First-principles data

According to B3LYP-D4/C-PCM with no outer waters, [Cu(H2P2O7)(H2O)5] in aqueous solution (octahedral, doublet, ligand bound by 1 phosphoryl O, protonated at phosphoryl O ×2; ligand, in any protonation state: pyrophosphate) has a highest ν_harm of 3840 1/cm.
At the B3LYP-D4/C-PCM with no outer waters level, aqueous [Ru(NH3)3(H2O)3]²⁺ (octahedral, singlet) shows a highest ν_harm of 3816 1/cm.
At the B3LYP-D4/C-PCM with no outer waters level, aqueous [CrF2(OH)(H2O)3] (octahedral, quartet) shows a highest ν_harm of 3820 1/cm.
At the B3LYP-D4/C-PCM with no outer waters level, [CrF6]3− in water (octahedral, quartet) shows a highest ν_harm of 470 1/cm.